Calculated properties

Compound	Case	Functional	⟨dNN⟩ [Å]	Thickness d from the bottommost to the topmost atom [Å]	Shortest interatomic distance between a substituted site and the remainder of the film [Å]
Sb	(11-20) slab, ca. 11 Å thick, outermost antimony exchanged for bismuth	PBEsol	2.913	8.531	3.024